DFT results

HSE06 run on Sr2MgTeO6 (C2/m) finished: calculated energy band gap = 4.58 eV
r²SCAN+rVV10 with HSE06 band edges run on MgSe(100)/V2MoO8(100) heterojunction finished: barrier height for holes going from MgSe to V2MoO8 = 1.48 eV, barrier height for electrons going from V2MoO8 to MgSe = 2.07 eV
r²SCAN+rVV10 with HSE06 band edges run on AlInN2(010) [wurtzite (10-10)]/Ta3N5(110) heterojunction finished: barrier height for holes going from AlInN2 to Ta3N5 = -0.789 eV, barrier height for electrons going from Ta3N5 to AlInN2 = -0.509 eV
r²SCAN+rVV10 run on Fm-3m Ar(100) on P63/m Si3N4(10-10), fit 2 finished: work of separation W_sep = 0.170 J/m^2, closest atomic contact across the interface = 3.36 angstrom, potential step due to the interface dipole = -0.169 eV